First-principles data

[PBEsol + Boltzmann transport with a constant mean free path] B2 CuY, r2SCAN-optimized geometry (remark: the same calculation in r2SCAN missed its lab check): ordinary low-field Hall coefficient RH at 295 K (negative for electrons) = 1.38 ×10⁻¹⁰ m³/C
[HSE06 + Boltzmann transport with a constant relaxation time] IrSnY (Pnma), after r2SCAN structural relaxation, unit cell with b < a < c (remark: the same calculation in r2SCAN missed its lab check on Hall coefficients for a constant mean free path; a component's sign depends on the scattering that is assumed; so anisotropic that a polycrystal's value can lie far from the mean): ordinary RH (B ∥ a, B → 0, 295 K) = 7.84 ×10⁻¹⁰ m³/C, weak-field ordinary Hall coefficient at 295 K with the magnetic field along the b axis = 3.02 ×10⁻¹⁰ m³/C, 295 K low-field ordinary Hall coefficient (B along c, electrons negative, holes positive) = 2.73 ×10⁻¹⁰ m³/C, direction-averaged initial slope dρ_H/dB of the ordinary Hall resistivity at 295 K (negative if electron-like) = 4.53 ×10⁻¹⁰ m³/C
[r2SCAN + Boltzmann transport with a constant mean free path] L10 PdZn, r2SCAN-optimized geometry (remark: this method missed its lab check; the mean Hall coefficient's sign depends on the scattering that is assumed; the bands' parts of the mean Hall coefficient nearly cancel, so unequal scattering could change even its sign; so anisotropic that a polycrystal's value can lie far from the mean): ordinary RH (B ∥ a, B → 0, 295 K) = -0.406 ×10⁻¹⁰ m³/C, 295 K low-field ordinary Hall coefficient (B along c, electrons negative, holes positive) = 0.685 ×10⁻¹⁰ m³/C, direction-averaged initial slope dρ_H/dB of the ordinary Hall resistivity at 295 K (negative if electron-like) = -0.042 ×10⁻¹⁰ m³/C
[LAK + Boltzmann transport with a constant relaxation time] AsNb₃Te₃ (P6₃/m), r2SCAN-optimized geometry (remark: the same calculation in r2SCAN missed its lab check on Hall coefficients for a constant mean free path; so anisotropic that a polycrystal's value can lie far from the mean): ordinary RH (B ∥ a, B → 0, 295 K) = -23.1 ×10⁻¹⁰ m³/C, 295 K low-field ordinary Hall coefficient (B along c, electrons negative, holes positive) = -25.9 ×10⁻¹⁰ m³/C, direction-averaged initial slope dρ_H/dB of the ordinary Hall resistivity at 295 K (negative if electron-like) = -24.0 ×10⁻¹⁰ m³/C
[r2SCAN + Boltzmann transport with a constant mean free path] Li₂Ni₁₂P₇ (P6̄), r2SCAN-optimized geometry (remark: this method missed its lab check; a component's sign depends on the scattering that is assumed; so anisotropic that a polycrystal's value can lie far from the mean): ordinary RH (B ∥ a, B → 0, 295 K) = 2.73 ×10⁻¹⁰ m³/C, 295 K low-field ordinary Hall coefficient (B along c, electrons negative, holes positive) = 0.063 ×10⁻¹⁰ m³/C, direction-averaged initial slope dρ_H/dB of the ordinary Hall resistivity at 295 K (negative if electron-like) = 1.84 ×10⁻¹⁰ m³/C
[r2SCAN + Boltzmann transport with a constant mean free path] InS₂Ta (P6₃/mmc), r2SCAN-optimized geometry (remark: this method missed its lab check; without dispersion, so weakly bound layers or chains may lie too far apart; the bands' parts of the mean Hall coefficient nearly cancel, so unequal scattering could change even its sign; so anisotropic that a polycrystal's value can lie far from the mean): ordinary RH (B ∥ a, B → 0, 295 K) = 4.28 ×10⁻¹⁰ m³/C, 295 K low-field ordinary Hall coefficient (B along c, electrons negative, holes positive) = -2.01 ×10⁻¹⁰ m³/C, direction-averaged initial slope dρ_H/dB of the ordinary Hall resistivity at 295 K (negative if electron-like) = 2.18 ×10⁻¹⁰ m³/C
[LAK + Boltzmann transport with a constant mean free path] B₄Os₅Sc₂ (Pbam), structure optimized with r2SCAN, axes chosen so that b > a > c (remark: the same calculation in r2SCAN missed its lab check; so anisotropic that a polycrystal's value can lie far from the mean): ordinary RH (B ∥ a, B → 0, 295 K) = 19.4 ×10⁻¹⁰ m³/C, weak-field ordinary Hall coefficient at 295 K with the magnetic field along the b axis = -42.8 ×10⁻¹⁰ m³/C, 295 K low-field ordinary Hall coefficient (B along c, electrons negative, holes positive) = -18.9 ×10⁻¹⁰ m³/C, direction-averaged initial slope dρ_H/dB of the ordinary Hall resistivity at 295 K (negative if electron-like) = -14.1 ×10⁻¹⁰ m³/C
[HSE06 + Boltzmann transport with a constant relaxation time] LuAgSi (P-62m), r2SCAN structure (remark: the same calculation in r2SCAN missed its lab check on Hall coefficients for a constant mean free path; so anisotropic that a polycrystal's value can lie far from the mean): ordinary RH (B ∥ a, B → 0, 295 K) = -60.2 ×10⁻¹⁰ m³/C, 295 K low-field ordinary Hall coefficient (B along c, electrons negative, holes positive) = 85.8 ×10⁻¹⁰ m³/C, direction-averaged initial slope dρ_H/dB of the ordinary Hall resistivity at 295 K (negative if electron-like) = -11.5 ×10⁻¹⁰ m³/C
[PBEsol + Boltzmann transport with a constant relaxation time] CaCu₅ (P6/mmm), r2SCAN-optimized geometry (remark: the same calculation in r2SCAN missed its lab check on Hall coefficients for a constant mean free path): ordinary RH (B ∥ a, B → 0, 295 K) = -0.054 ×10⁻¹⁰ m³/C, 295 K low-field ordinary Hall coefficient (B along c, electrons negative, holes positive) = -2.19 ×10⁻¹⁰ m³/C, direction-averaged initial slope dρ_H/dB of the ordinary Hall resistivity at 295 K (negative if electron-like) = -0.766 ×10⁻¹⁰ m³/C
[r2SCAN + Boltzmann transport with a constant relaxation time] Lu₂Pt (Pnma), after r2SCAN structural relaxation, unit cell with b < a < c (remark: this method missed its lab check on Hall coefficients for a constant mean free path; a component's sign depends on the scattering that is assumed; so anisotropic that a polycrystal's value can lie far from the mean): ordinary RH (B ∥ a, B → 0, 295 K) = -2.54 ×10⁻¹⁰ m³/C, weak-field ordinary Hall coefficient at 295 K with the magnetic field along the b axis = 3.26 ×10⁻¹⁰ m³/C, 295 K low-field ordinary Hall coefficient (B along c, electrons negative, holes positive) = -0.644 ×10⁻¹⁰ m³/C, direction-averaged initial slope dρ_H/dB of the ordinary Hall resistivity at 295 K (negative if electron-like) = 0.026 ×10⁻¹⁰ m³/C
[RPBE + Boltzmann transport with electron-phonon scattering] Ru2NbAl (Fm-3m) (remark: the same calculation in r2SCAN missed its lab check on Hall coefficients for a constant mean free path; it has a gap, or nearly one, in some functional, so may be no metal; may not be converged): ordinary low-field Hall coefficient RH at 295 K (negative for electrons) = -7.00 ×10⁻¹⁰ m³/C, phonon-limited Hall mobility μH at 295 K = 19 cm²/Vs
[r2SCAN + Boltzmann transport with a constant relaxation time] As₄Nb₇ (C2/m), structure optimized with r2SCAN, axes chosen so that a > c > b (remark: this method missed its lab check on Hall coefficients for a constant mean free path; a component's sign depends on the scattering that is assumed): direction-averaged initial slope dρ_H/dB of the ordinary Hall resistivity at 295 K (negative if electron-like) = -2.76 ×10⁻¹⁰ m³/C
[HSE06 + Boltzmann transport with a constant relaxation time] O₆Re₂Sc (P2₁/c), structure optimized with r2SCAN, axes chosen so that a > c > b (remark: the same calculation in r2SCAN missed its lab check on Hall coefficients for a constant mean free path; so anisotropic that a polycrystal's value can lie far from the mean; numerically unsure, as it hardly conducts in one direction): direction-averaged initial slope dρ_H/dB of the ordinary Hall resistivity at 295 K (negative if electron-like) = -5.91 ×10⁻¹⁰ m³/C
[PBEsol + Boltzmann transport with a constant mean free path] Al₂Ca₃Ge₂ (Immm), structure optimized with r2SCAN, axes chosen so that c > b > a (remark: the same calculation in r2SCAN missed its lab check; a component's sign depends on the scattering that is assumed; so anisotropic that a polycrystal's value can lie far from the mean): ordinary RH (B ∥ a, B → 0, 295 K) = 2.19 ×10⁻¹⁰ m³/C, weak-field ordinary Hall coefficient at 295 K with the magnetic field along the b axis = 0.128 ×10⁻¹⁰ m³/C, 295 K low-field ordinary Hall coefficient (B along c, electrons negative, holes positive) = 4.41 ×10⁻¹⁰ m³/C, direction-averaged initial slope dρ_H/dB of the ordinary Hall resistivity at 295 K (negative if electron-like) = 2.24 ×10⁻¹⁰ m³/C
[HSE06 + Boltzmann transport with a constant mean free path] LaPdSb (P6₃/mmc), r2SCAN-optimized geometry (remark: the same calculation in r2SCAN missed its lab check; without dispersion, so weakly bound layers or chains may lie too far apart; its Fermi surface is small, so slight doping could change this greatly; so anisotropic that a polycrystal's value can lie far from the mean): ordinary RH (B ∥ a, B → 0, 295 K) = 8.71 ×10⁻¹⁰ m³/C, 295 K low-field ordinary Hall coefficient (B along c, electrons negative, holes positive) = 4.51 ×10⁻¹⁰ m³/C, direction-averaged initial slope dρ_H/dB of the ordinary Hall resistivity at 295 K (negative if electron-like) = 7.30 ×10⁻¹⁰ m³/C
[r2SCAN + Boltzmann transport with electron-phonon scattering] Nb2GaC MAX phase (P63/mmc) (remark: this method missed its lab check on Hall coefficients for a constant mean free path; so anisotropic that a polycrystal's value can lie far from the mean): ordinary RH (B ∥ a, B → 0, 295 K) = -3.49 ×10⁻¹⁰ m³/C, 295 K low-field ordinary Hall coefficient (B along c, electrons negative, holes positive) = 0.069 ×10⁻¹⁰ m³/C, direction-averaged initial slope dρ_H/dB of the ordinary Hall resistivity at 295 K (negative if electron-like) = -2.30 ×10⁻¹⁰ m³/C, 295 K Hall mobility calculated from directional means (phonon scattering only) = 9.7 cm²/Vs
[r2SCAN + Boltzmann transport with a constant relaxation time] LuAl (Pbcm), r2SCAN structure, axes c < a < b (remark: this method missed its lab check on Hall coefficients for a constant mean free path; the mean Hall coefficient's sign depends on the scattering that is assumed): ordinary RH (B ∥ a, B → 0, 295 K) = 2.54 ×10⁻¹⁰ m³/C, weak-field ordinary Hall coefficient at 295 K with the magnetic field along the b axis = -1.19 ×10⁻¹⁰ m³/C, 295 K low-field ordinary Hall coefficient (B along c, electrons negative, holes positive) = 0.506 ×10⁻¹⁰ m³/C, direction-averaged initial slope dρ_H/dB of the ordinary Hall resistivity at 295 K (negative if electron-like) = 0.619 ×10⁻¹⁰ m³/C
[r2SCAN+SOC + Boltzmann transport with a constant relaxation time] BaPb3-type yttrium trialuminide, r2SCAN-optimized geometry (remark: the same calculation in r2SCAN missed its lab check on Hall coefficients for a constant mean free path; the mean Hall coefficient's sign depends on the scattering that is assumed): ordinary RH (B ∥ a, B → 0, 295 K) = -0.794 ×10⁻¹⁰ m³/C, 295 K low-field ordinary Hall coefficient (B along c, electrons negative, holes positive) = -7.61 ×10⁻¹⁰ m³/C, direction-averaged initial slope dρ_H/dB of the ordinary Hall resistivity at 295 K (negative if electron-like) = -3.07 ×10⁻¹⁰ m³/C
[r2SCAN+SOC + Boltzmann transport with a constant relaxation time] LaOsSi₃ (I4mm), r2SCAN-optimized geometry (remark: the same calculation in r2SCAN missed its lab check on Hall coefficients for a constant mean free path): ordinary RH (B ∥ a, B → 0, 295 K) = 2.64 ×10⁻¹⁰ m³/C, 295 K low-field ordinary Hall coefficient (B along c, electrons negative, holes positive) = 2.08 ×10⁻¹⁰ m³/C, direction-averaged initial slope dρ_H/dB of the ordinary Hall resistivity at 295 K (negative if electron-like) = 2.46 ×10⁻¹⁰ m³/C
[r2SCAN + Boltzmann transport with a constant mean free path] D019 Ir₃W, r2SCAN-optimized geometry (remark: this method missed its lab check; a component's sign depends on the scattering that is assumed; the bands' parts of the mean Hall coefficient nearly cancel, so unequal scattering could change even its sign): ordinary RH (B ∥ a, B → 0, 295 K) = -0.691 ×10⁻¹⁰ m³/C, 295 K low-field ordinary Hall coefficient (B along c, electrons negative, holes positive) = 2.99 ×10⁻¹⁰ m³/C, direction-averaged initial slope dρ_H/dB of the ordinary Hall resistivity at 295 K (negative if electron-like) = 0.537 ×10⁻¹⁰ m³/C
[r2SCAN + Boltzmann transport with a constant relaxation time] BeSiZr (P6₃/mmc), r2SCAN-optimized geometry (remark: this method missed its lab check on Hall coefficients for a constant mean free path): ordinary RH (B ∥ a, B → 0, 295 K) = -11.6 ×10⁻¹⁰ m³/C, 295 K low-field ordinary Hall coefficient (B along c, electrons negative, holes positive) = -38.9 ×10⁻¹⁰ m³/C, direction-averaged initial slope dρ_H/dB of the ordinary Hall resistivity at 295 K (negative if electron-like) = -20.7 ×10⁻¹⁰ m³/C
[LAK + Boltzmann transport with a constant relaxation time] Al₂Li₃ (R3̄m), r2SCAN-optimized geometry (remark: the same calculation in r2SCAN missed its lab check on Hall coefficients for a constant mean free path): ordinary RH (B ∥ a, B → 0, 295 K) = 1.73 ×10⁻¹⁰ m³/C, 295 K low-field ordinary Hall coefficient (B along c, electrons negative, holes positive) = 4.21 ×10⁻¹⁰ m³/C, direction-averaged initial slope dρ_H/dB of the ordinary Hall resistivity at 295 K (negative if electron-like) = 2.56 ×10⁻¹⁰ m³/C
[LAK + Boltzmann transport with a constant relaxation time] LaIrGe (I41md), r2SCAN structure (remark: the same calculation in r2SCAN missed its lab check on Hall coefficients for a constant mean free path): ordinary RH (B ∥ a, B → 0, 295 K) = 6.22 ×10⁻¹⁰ m³/C, 295 K low-field ordinary Hall coefficient (B along c, electrons negative, holes positive) = -1.37 ×10⁻¹⁰ m³/C, direction-averaged initial slope dρ_H/dB of the ordinary Hall resistivity at 295 K (negative if electron-like) = 3.69 ×10⁻¹⁰ m³/C
[r2SCAN + Boltzmann transport with a constant relaxation time] GeLiZn (P6̄m2), r2SCAN-optimized geometry (remark: this method missed its lab check on Hall coefficients for a constant mean free path; so anisotropic that a polycrystal's value can lie far from the mean): ordinary RH (B ∥ a, B → 0, 295 K) = 5.89 ×10⁻¹⁰ m³/C, 295 K low-field ordinary Hall coefficient (B along c, electrons negative, holes positive) = 4.54 ×10⁻¹⁰ m³/C, direction-averaged initial slope dρ_H/dB of the ordinary Hall resistivity at 295 K (negative if electron-like) = 5.44 ×10⁻¹⁰ m³/C